{"compound": "rock-salt CaSe", "space_group": "Fm-3m", "system": "(110) surface, 10.5 Å film", "method": "DFT-PBE", "mean nearest-neighbor separation [Å]": 2.909, "extent of the slab's atomic coordinates along the surface normal [Å]": 8.508, "shortest interatomic distance d_min [Å]": 2.846}
{"compound": "Hf2Ti7", "space_group": "Amm2", "system": "(010) surface, 6.8 Å film", "method": "DFT (LDA)", "mean nearest-neighbor separation [Å]": 2.673, "extent of the slab's atomic coordinates along the surface normal [Å]": 4.525, "shortest interatomic distance d_min [Å]": 2.551}
{"compound": "NiAs", "system": "thin (10-10)-oriented layer, ≈9 Å thick, As → Bi substitution at the outermost As sites", "method": "DFT-PBEsol", "mean nearest-neighbor separation [Å]": 2.393, "thickness t measured between outermost atomic centres [Å]": 8.959, "nearest-neighbor distance between a substituted site and the rest of the film [Å]": 2.668}
{"compound": "TaVN2", "space_group": "Imm2", "system": "(100) surface, 7.1 Å film", "method": "DFT-PBEsol", "mean nearest-neighbor separation [Å]": 2.041, "extent of the slab's atomic coordinates along the surface normal [Å]": 5.632, "shortest interatomic distance d_min [Å]": 1.955}
{"compound": "AuAgIn", "space_group": "F-43m", "system": "(110) surface, film thickness 4.5 Å", "method": "DFT-PBEsol", "mean nearest-neighbor separation [Å]": 2.759, "extent of the slab's atomic coordinates along the surface normal [Å]": 2.407, "shortest interatomic distance d_min [Å]": 2.751}
{"compound": "PbSnI₆", "space_group": "R3", "system": "2D form, layer number N = 1", "method": "r2SCAN+D3(BJ)", "mean nearest-neighbor separation [Å]": 2.933, "thickness t measured between outermost atomic centres [Å]": 3.448, "a-axis lattice constant [Å]": 7.634}
{"compound": "MgSnIBr₅", "system": "2D form", "method": "DFT-PBE", "mean nearest-neighbor separation [Å]": 2.695, "thickness t measured between outermost atomic centres [Å]": 3.314, "a-axis lattice constant [Å]": 6.841, "cell parameter along the b axis [Å]": 6.929, "Br–neighbour distance averaged over the 2 closest atoms [Å]": 2.685, "I–neighbour distance averaged over the 2 closest atoms [Å]": 2.903}
{"compound": "chalcopyrite CuGaSe₂", "system": "(110) surface, film thickness 7.9 Å", "method": "DFT-PBEsol", "mean nearest-neighbor separation [Å]": 2.354, "extent of the slab's atomic coordinates along the surface normal [Å]": 6.646, "shortest interatomic distance d_min [Å]": 2.305}
{"compound": "LaIrSi₃", "space_group": "I4mm", "system": "(100) surface, film thickness 6.4 Å", "method": "DFT-PBEsol", "mean nearest-neighbor separation [Å]": 2.513, "extent of the slab's atomic coordinates along the surface normal [Å]": 4.381, "shortest interatomic distance d_min [Å]": 2.308}
{"compound": "PtNiGeSi", "space_group": "P4mm", "system": "(110) surface, film thickness 7.1 Å", "method": "DFT-PBEsol", "mean nearest-neighbor separation [Å]": 2.358, "extent of the slab's atomic coordinates along the surface normal [Å]": 5.008, "shortest interatomic distance d_min [Å]": 2.290}
{"compound": "SnGeS₄", "space_group": "P2/m", "system": "2D form, layer number N = 1", "method": "PBE+D3(BJ)", "mean nearest-neighbor separation [Å]": 2.461, "thickness t measured between outermost atomic centres [Å]": 2.920, "a-axis lattice constant [Å]": 3.540, "cell parameter along the b axis [Å]": 6.147}
{"compound": "cubic ZrN", "system": "(001) surface, film thickness 11.5 Å", "method": "DFT-PBE", "mean nearest-neighbor separation [Å]": 2.252, "extent of the slab's atomic coordinates along the surface normal [Å]": 9.311, "shortest interatomic distance d_min [Å]": 2.181}
{"compound": "Sc₂TiSiO₇", "space_group": "Cm", "system": "(010) surface, film thickness 13.2 Å", "method": "DFT-PBE", "mean nearest-neighbor separation [Å]": 1.788, "extent of the slab's atomic coordinates along the surface normal [Å]": 12.14, "shortest interatomic distance d_min [Å]": 1.634}
{"compound": "CoCu", "space_group": "P6₃/mmc", "system": "(10-10) surface, film thickness 4.3 Å", "method": "DFT-PBE", "mean nearest-neighbor separation [Å]": 2.383, "extent of the slab's atomic coordinates along the surface normal [Å]": 2.270, "shortest interatomic distance d_min [Å]": 2.303}
{"compound": "GdYN₂", "space_group": "P4/mmm", "system": "(110) surface, film thickness 7.3 Å", "method": "DFT-PBEsol", "mean nearest-neighbor separation [Å]": 2.363, "extent of the slab's atomic coordinates along the surface normal [Å]": 4.823, "shortest interatomic distance d_min [Å]": 2.333}
{"compound": "W₃Ge₂Si₄", "space_group": "Fmm2", "system": "(010) surface, film thickness 6.9 Å", "method": "DFT-PBEsol", "mean nearest-neighbor separation [Å]": 2.542, "extent of the slab's atomic coordinates along the surface normal [Å]": 5.036, "shortest interatomic distance d_min [Å]": 2.481}